Simulation summary

Q: What does r²SCAN give for GaNdPt [#62]?
A: The bare Drude plasma energy is 3.63 eV, the minimum Drude plasma frequency over polarization directions is 2.98 eV, the lowest plasmon energy is 14.05 eV, the plasmonic FOM (−Re ε/Im ε) at 633 nm is 0.28, the solar-weighted absorptance of an optically thick sample is 40 % and the T_vis of a 10 nm film is 33 %.

Q: What does r²SCAN give for Ba2InPt4Sb3 [#115]?
A: The bare Drude plasma energy is 4.17 eV, the minimum Drude plasma frequency over polarization directions is 3.16 eV, the lowest plasmon energy is 12.03 eV, the plasmonic FOM (−Re ε/Im ε) at 633 nm is 0.18, the solar-weighted absorptance of an optically thick sample is 44 % and the T_vis of a 10 nm film is 35 %.

Q: What does r²SCAN give for Ag2Ca3Rh [#65]?
A: The bare Drude plasma energy is 4.22 eV, the minimum Drude plasma frequency over polarization directions is 4.14 eV, the lowest plasmon energy is 8.14 eV, the plasmonic FOM (−Re ε/Im ε) at 633 nm is 1.1, the solar-weighted absorptance of an optically thick sample is 29 % and the T_vis of a 10 nm film is 43 %.

Task: estimate the r2SCAN+rVV10 result for Te5Tm2 [#63].
Answer: bare Drude plasma energy 5.72 eV, minimum Drude plasma frequency over polarization directions 0.14 eV, lowest plasmon energy 2.33 eV, transparency bandwidth above the plasmon resonance 0.00 eV, plasmonic FOM (−Re ε/Im ε) at 633 nm 0.07 and solar-weighted absorptance of an optically thick sample 45 %

Q: What does r²SCAN give for C4LaSr [#12]?
A: The bare Drude plasma energy is 3.64 eV, the minimum Drude plasma frequency over polarization directions is 2.65 eV, the lowest plasmon energy is 2.14 eV, the transparency bandwidth above the plasmon resonance is 0.40 eV, the plasmonic FOM (−Re ε/Im ε) at 633 nm is 0.87 and the solar-weighted absorptance of an optically thick sample is 51 %.

Q: What does r²SCAN give for Au2La8Ni [#12]?
A: The bare Drude plasma energy is 2.39 eV, the minimum Drude plasma frequency over polarization directions is 2.12 eV, the lowest plasmon energy is 10.92 eV, the plasmonic FOM (−Re ε/Im ε) at 633 nm is 0.45, the solar-weighted absorptance of an optically thick sample is 34 % and the T_vis of a 10 nm film is 21 %.

Q: What does r²SCAN give for Ti3NbAl2C2 [P3m1]?
A: The bare Drude plasma energy is 3.15 eV, the minimum Drude plasma frequency over polarization directions is 1.96 eV, the lowest plasmon energy is 17.20 eV, the solar-weighted absorptance of an optically thick sample is 49 %, the T_vis of a 10 nm film is 30 % and the width of the energy range where the principal components of Re ε differ in sign is 0.00 eV.

Task: estimate the r²SCAN result for Cu5ScZn2 [#123].
Answer: bare Drude plasma energy 6.09 eV, lowest plasmon energy 13.36 eV, plasmonic FOM (−Re ε/Im ε) at 633 nm 0.88, solar-weighted absorptance of an optically thick sample 33 %, T_vis of a 10 nm film 41 % and width of the energy range where the principal components of Re ε differ in sign 0.00 eV

Q: What does r²SCAN give for AuCd2LaPt [#107]?
A: The bare Drude plasma energy is 4.80 eV, the minimum Drude plasma frequency over polarization directions is 4.57 eV, the lowest plasmon energy is 9.96 eV, the plasmonic FOM (−Re ε/Im ε) at 633 nm is 0.39, the solar-weighted absorptance of an optically thick sample is 35 % and the T_vis of a 10 nm film is 39 %.

Q: What does r²SCAN give for YRu2As2 [I4/mmm]?
A: The bare Drude plasma energy is 4.07 eV, the minimum Drude plasma frequency over polarization directions is 3.27 eV, the lowest plasmon energy is 19.17 eV, the solar-weighted absorptance of an optically thick sample is 49 %, the T_vis of a 10 nm film is 28 % and the width of the energy range where the principal components of Re ε differ in sign is 0.00 eV.

Q: What does r²SCAN give for ordered Hf0.5Ti0.5Fe2 [#216]?
A: The bare Drude plasma energy is 4.01 eV, the lowest plasmon energy is 9.47 eV, the plasmonic FOM (−Re ε/Im ε) at 633 nm is 0.05, the solar-weighted absorptance of an optically thick sample is 40 %, the T_vis of a 10 nm film is 15 % and the interband ε_2 averaged over 800–2500 nm is 34.

Q: What does r²SCAN give for CGaMnTa [#186]?
A: The bare Drude plasma energy is 2.72 eV, the minimum Drude plasma frequency over polarization directions is 1.26 eV, the lowest plasmon energy is 20.42 eV, the solar-weighted absorptance of an optically thick sample is 46 %, the T_vis of a 10 nm film is 22 % and the width of the energy range where the principal components of Re ε differ in sign is 0.00 eV.